First-principles data

At the r2SCAN+rVV10 level, monoclinic P21/c ZrO<sub>2</sub> with 3.12% cation-site Sr doping and 1.56% of O sites vacant for charge compensation (Zr<sub>31</sub>SrO<sub>63</sub> SQS supercell, one configuration, matched to the polar phase's (001) plane at -2% biaxial strain, own lowest-energy orientation) shows a mean Born effective charge of Sr of 2.71 e, a mean Born effective charge of Zr of 5.29 e and a mean Born effective charge of O of -2.64 e.